(2×1)-reconstructed Ge(100) surface with each dimer atom capped by a single Cl, etch step (*Ge)2(*GeCl)GeCl + H2O(g) → (*Ge)2GeCl(OH) + *GeHCl (H2O breaking the Ge-Ge dimer bond), 1.28 nm² cell by r²SCAN+rVV10 => zero-point contribution to the activation barrier measured from the adsorbed reactant -0.13 eV
α-cristobalite SiO2(101) with 4.9 single silanols per nm², reaction O-GeH3* + O3 → O-GeH2(OOOH)* (oxidant's insertion; following O-H* + Ge2H6 → O-GeH3* + GeH4; the grafted Ge is bonded to one O of the surface; GeH3 = germyl), 1.63 nm² cell by r²SCAN+rVV10 => ZPE contribution to the surface reaction barrier E$_{a}$, referenced to the adsorbed reactant -0.03 eV, zero-point vibrational contribution to the energy of the activated complex, relative to the separated reactants 0.00 eV, ZPE(adsorbed state before reaction) − ZPE(separated reactants) 0.03 eV, change in the product's energy relative to the separated reactants on including ZPE 0.17 eV
otherwise hydrogen-covered silicon (110) surface, reaction Ge2H6(g) → Ge2H5* + H* (dissociative adsorption) at two top atoms that face each other across a trough (bare Si and bare Si), 1.25 nm² cell by r²SCAN+rVV10 => ZPE contribution to the surface reaction barrier E$_{a}$, referenced to the adsorbed reactant -0.02 eV, zero-point vibrational contribution to the energy of the activated complex, relative to the separated reactants -0.01 eV, ZPE(adsorbed state before reaction) − ZPE(separated reactants) 0.02 eV, change in the product's energy relative to the separated reactants on including ZPE 0.05 eV
bare GaP(110), etch step *GaF2 + F2(g) → *GaF2-F + F (on 1 P), where F is shared with Ga (F2 splitting its F-F bond; once the site has reacted with 2 F2), 1.25 nm² cell by r²SCAN+rVV10 (remark: the molecule first splits at other atoms; the saddle covers only a later part of the step) => zero-point correction to the activation barrier (from the start of the path) -0.01 eV, zero-point energy difference, transition state minus isolated reactants 0.04 eV
hydroxylated α-Al$_{2}$O$_{3}$(0001) with 15.3 bridging OH per nm², reaction O-Zr(NMe2)3* + H2O → O-Zr(NMe2)2(OH)* + HNMe2 (co-reactant's ligand exchange; following O-H* + Zr(NMe2)4 → O-Zr(NMe2)3* + HNMe2; the grafted Zr is bonded to one O and two OH of the surface), 1.37 nm² cell by r²SCAN+rVV10 => zero-point correction to the activation barrier (from an intermediate) -0.06 eV, zero-point correction to E$_{TS}$ − E(separated reactants) -0.01 eV, change in zero-point energy upon adsorption, before any reaction 0.09 eV, ΔE$_{ZPE}$ of reaction, separated products minus separated reactants 0.07 eV
(0001) facet of LaF$_{3}$, ligand transfer F* + SnCl4 → Cl* + SnFCl3, which hands Cl to a top La atom (originally bonded to 9 F), 1.33 nm² cell by r²SCAN+rVV10 => zero-point energy contribution to the activation energy from the adsorbed state 0.00 eV, zero-point contribution to the energy of the transition state above the separated reactants 0.03 eV, ZPE correction to E$_{ads}$ before reaction 0.03 eV, ZPE(separated products) − ZPE(separated reactants) 0.00 eV
H-covered InP(001)-2×2, reaction SiH4(g) + H* → SiH3* + H2(g) (exchange with a surface group; the molecule's H atom bonds to the surface group's H atom, and the rest of the molecule stays on the surface) at a surface P atom, one H on each dimer, 1.39 nm² cell by r²SCAN+rVV10 => ZPE contribution to the surface reaction barrier E$_{a}$, referenced to the adsorbed reactant -0.11 eV, zero-point vibrational contribution to the energy of the activated complex, relative to the separated reactants -0.07 eV
amorphous Si$_{2}$N$_{2}$O surface with 1.7 NH$_{2}$/nm², 3.4 OH/nm² and 3.4 NH/nm², etch step (*NH)2(*O)SiF + HF(g) → (*NH)2SiF2 + *OH (HF breaking the Si-O back bond), at the Si that starts bonded to F at 1.59, O at 1.64, N at 1.69 and N at 1.71 Å, whose 1.64 Å bond breaks, 1.18 nm² cell by r²SCAN+rVV10 (remark: one patch of a glass that a learned potential made; one site of one small amorphous model; the surface is metastable, as it has a lower form) => zero-point contribution to the activation barrier measured from the adsorbed reactant -0.01 eV, ΔE$_{ZPE}$ of adsorption into the pre-reaction state 0.05 eV